Calculated properties

crystal & symmetry & case & theory & result \\
\hline
rhombohedral Ga1 N2 Y1 & R-3m & at the lattice parameters of ScGaN2 & TPSS & computed smallest direct gap 2.355 eV \\
orthorhombic Mo1 N3 Zr2 & Immm & - & DFT-PBEsol & density 7.956 g cm⁻³; avg. NN distance rNN 2.216 angstrom; a-axis length 3.148 angstrom; b-axis length 4.480 angstrom; c 9.484 angstrom; ⟨dNN⟩ (Mo site, 6-fold coordination) 2.239 angstrom \\